Relaxed structures from a DFT study of tricarbonyl(1,3-cyclohexadiene)ruthenium adsorbed on bare RuO2(110)

They can include metastable forms and reference structures, such as a clean host or a free molecule. Learned potentials proposed many of the starting structures, and made any amorphous part.

A slab (C9H8O75Ru37, net moment 8.9 μB), relaxed in r2SCAN+rVV10 with the first 36 atoms held:
129
Lattice="11.253 0 0 -4.1649 10.4539 0 0 0 30" pbc="T T F"
O 0 0 5
O 8.683 1.742 5
O 6.114 3.484 5
O 3.544 5.227 5
O 0.975 6.969 5
O -1.594 8.711 5
O 2.367 0.725 6.229
Ru 4.341 0.871 6.229
Ru 9.967 0.871 6.229
O 6.316 1.017 6.229
O -0.202 2.467 6.229
Ru 1.772 2.613 6.229
Ru 7.398 2.613 6.229
O 3.747 2.759 6.229
O 8.481 4.21 6.229
Ru -0.797 4.356 6.229
Ru 4.829 4.356 6.229
O 1.177 4.501 6.229
O 5.911 5.952 6.229
Ru 2.26 6.098 6.229
Ru 7.886 6.098 6.229
O -1.392 6.244 6.229
O 3.342 7.694 6.229
Ru -0.31 7.84 6.229
Ru 5.316 7.84 6.229
O 7.29 7.986 6.229
O 0.773 9.436 6.229
Ru -2.879 9.582 6.229
Ru 2.747 9.582 6.229
O 4.721 9.728 6.229
O 0 0 7.457
O 8.683 1.742 7.457
O 6.114 3.484 7.457
O 3.544 5.227 7.457
O 0.975 6.969 7.457
O -1.594 8.711 7.457
O 4.35 0.881 8.102
O 1.778 2.629 8.107
O -0.791 4.367 8.109
O 7.896 6.109 8.104
O 5.321 7.848 8.099
O 2.752 9.591 8.099
Ru 5.634 0.008 9.323
Ru 3.061 1.75 9.328
Ru 0.487 3.498 9.342
Ru -2.072 5.229 9.34
Ru 6.603 6.975 9.323
Ru 4.036 8.719 9.325
Ru 0.004 0.012 9.411
O 1.978 0.155 9.367
O 6.718 1.604 9.394
Ru 8.692 1.752 9.416
O -0.589 1.899 9.36
O 4.148 3.347 9.398
Ru 6.123 3.493 9.422
O 8.095 3.637 9.37
O 1.572 5.093 9.395
Ru 3.551 5.238 9.401
O 5.526 5.378 9.369
O -0.995 6.831 9.399
Ru 0.979 6.983 9.417
O 2.953 7.126 9.37
O 7.687 8.575 9.395
Ru -1.588 8.722 9.409
O 0.384 8.869 9.369
O 5.119 10.316 9.384
O 4.351 0.872 10.562
O 1.774 2.61 10.563
O -0.819 4.333 10.599
O 7.877 6.094 10.56
O 5.312 7.841 10.565
O 2.751 9.585 10.567
O 0.009 0.055 11.339
O 8.722 1.78 11.348
O 3.602 5.273 11.327
O 0.997 7.023 11.338
O 6.175 3.512 11.369
O -1.582 8.776 11.352
Ru 4.378 0.883 12.414
Ru 1.809 2.632 12.42
O 1.236 4.526 12.411
Ru 7.897 6.135 12.412
Ru 5.339 7.877 12.415
Ru 2.772 9.623 12.417
O 3.787 2.761 12.549
Ru -0.749 4.431 12.485
Ru 2.321 6.102 12.514
O -1.405 6.303 12.478
O 2.415 0.765 12.598
O 6.342 1.026 12.63
O -0.15 2.545 12.643
Ru 4.881 4.351 12.627
Ru -0.353 7.885 12.586
O 7.283 8.007 12.614
O 4.732 9.748 12.617
Ru 10.004 0.927 12.677
Ru 7.46 2.648 12.696
O 8.536 4.287 12.677
O 5.931 5.989 12.659
O 3.359 7.739 12.658
O 0.806 9.452 12.674
Ru -2.884 9.639 12.679
O 0.008 0.045 13.822
O 8.734 1.77 13.828
O 6.171 3.473 13.798
O 3.491 5.221 13.835
O -1.649 8.758 13.771
O 0.924 6.836 14.021
O -0.214 4.965 14.589
C 0.772 5.712 14.676
O 1.922 2.417 14.848
H 3.924 7.403 14.846
C 2.161 3.471 15.249
H 5.352 5.422 15.477
Ru 2.508 5.219 15.715
C 3.897 7.03 15.863
C 4.72 5.881 16.229
H 2.268 8.261 16.42
C 2.978 7.51 16.753
C 1.442 5.099 17.242
C 4.566 5.32 17.459
H 5.066 4.38 17.669
O 0.766 4.985 18.162
C 3.117 7.288 18.231
C 3.924 6.027 18.616
H 3.622 8.183 18.613
H 2.137 7.281 18.71
H 3.304 5.327 19.18
H 4.735 6.301 19.3
